DFT results

Compound & Space group & Method & Cell volume per atom [Å³/atom] \\
\hline
Ba4H4At3I & I4mm & r2SCAN+SOC & 30.7 \\